First-principles data

Al2O3 (C2/m)
functional: r2SCAN meta-GGA
static dielectric constant: 8
experiment: Al2O3 (corundum, R-3c): static permittivity 9.8 (possibly at 500 C)

Cs2 Ge3 Hf2 O16 Ta2 (Cmm2, orthorhombic)
functional: r2SCANh
static dielectric constant: 7

Zn2SiO4-IV
functional: HSE06 hybrid DFT
static dielectric constant: 8
experiment: Zn2SiO4 (willemite, R-3): static permittivity 6.6 (ceramic, at microwave frequency)

Ag1 Au1 Cl1 I1 (Cc, monoclinic)
functional: HSEsol
static dielectric constant: 6

Al1 B1 O3 (P-62c, hexagonal)
functional: r2SCAN meta-GGA
static dielectric constant: 7

LaNb7O19 (P321)
functional: r2SCANh
static dielectric constant: 71

vanadium tungsten oxide (V2W2O11) (P-1, triclinic)
functional: r2SCAN+U
static dielectric constant: 65

As2 O2 Sr5 (Ima2, orthorhombic)
functional: r2SCANh
static dielectric constant: 16

Cs2MgHfO4 (I-4)
functional: PBE0
static dielectric constant: 12

Cu2 Ge1 Na4 O8 Ti1 (P-1, triclinic)
functional: r2SCAN+U, with HSE06's ε∞
static dielectric constant: 15

barium lanthanum titanium oxide (Ba9La2Ti12O36) (Cm, monoclinic)
functional: r2SCAN meta-GGA
static dielectric constant: 82

barium strontium manganese oxide (BaSr3Mn4O12) (P-6m2, hexagonal)
functional: r2SCAN+U, with HSE06's ε∞
static dielectric constant: 29

C9 Ca1 N18 Na12 Sr2 (P-3m1, trigonal)
functional: r2SCAN meta-GGA
static dielectric constant: 10

Na3SrFe2(PO4)3 (C2/c)
functional: r2SCAN+U, with HSE06's ε∞
static dielectric constant: 9

Ge1 In1 P1 Si1 (Pmm2, orthorhombic)
functional: r2SCAN+rVV10
static dielectric constant: 13

rhombohedral BiFeO3
functional: PBEsol+U
static dielectric constant: 45
experiment: static permittivity 30

potassium cadmium titanium selenide (K2CdTiSe4) (I-42m, tetragonal)
functional: r2SCANh
static dielectric constant: 9

Ba2 F1 O4 Rb1 Si1 (I4/mcm, tetragonal)
functional: r2SCAN meta-GGA
static dielectric constant: 12

F3 Li1 O1 Ti1 (Pc, monoclinic)
functional: r2SCANh
static dielectric constant: 30

NiSiO3 (R-3)
functional: r2SCAN+U, with HSE06's ε∞
static dielectric constant: 10

rutile HfO2 (P42/mnm)
functional: PBE0
static dielectric constant: 24
experiment: HfO2 (phase not stated): static permittivity 25 (bulk value)

NaNb3O5F6 (P6322)
functional: r2SCANh
static dielectric constant: 40

lanthanum zirconium oxide (La2Zr3O9) (P-1, triclinic)
functional: r2SCAN meta-GGA
static dielectric constant: 27

calcium mercury oxide (CaHgO2) (R-3m, rhombohedral)
functional: r2SCAN0
static dielectric constant: 7

TlInS2 (R-3m)
functional: r2SCAN meta-GGA
static dielectric constant: 40
experiment: TlInS2 (C2/c): static permittivity 16 (single crystal, along c, approximate, weakly dependent on temperature and frequency)

C4 Si3 (Pna2_1, orthorhombic)
functional: r2SCAN meta-GGA
static dielectric constant: 12

Cs3 F6 Nb2 O6 Sb1 (P2/c, monoclinic)
functional: r2SCAN meta-GGA
static dielectric constant: 36

B2 Mo1 O6 (C2, monoclinic)
functional: HSE06 hybrid DFT
static dielectric constant: 4

α-Hg2MoO4 (C2/c, monoclinic)
functional: r2SCAN+rVV10
static dielectric constant: 17

I1 P1 Te1 (R3m, rhombohedral)
functional: HSE06+D3
static dielectric constant: 54

lead titanium oxide (PbTi3O7) (P2_1/m, monoclinic)
functional: HSE06 hybrid DFT
static dielectric constant: 49

anorpiment (As2S3)
functional: r2SCAN+D4
static dielectric constant: 8
experiment: As2S3 (amorphous): static permittivity 8.1 (10^3 to 10^6 Hz)